First-principles data

Crystal, Symmetry, System, Theory, Net spin moment of the cell [μB], Largest spin moment on one atom [μB]
CoC4N2H4Cl2, -, "Si substituting for C (Si_C) in a sheet, on 1 of 8 sublattice sites", HLE17, 4, 2.594
C2LaLiO6, C2/c, "neutral Li antisite on the La site (Li_La), supercell of 40 atoms", r²SCAN+rVV10, 2, 0.193